DFT results

hybrid DFT (HSE06) gives ordered RbHg₀.₅Cd₀.₅F₃ (Fm3̄m, cubic) a calculated energy band gap of 3.60 eV.

hybrid DFT (HSE06) gives beta-Pb3(PO4)2 (R-3m) a calculated energy band gap of 4.59 eV.

hybrid DFT (HSE06) predicts that CdCr2(P2O7)2 (P-1) has a calculated energy band gap of 4.28 eV.

hybrid DFT (HSE06) gives Ce₂HfN₆Np (P2₁/c, monoclinic) a calculated energy band gap of 2.05 eV.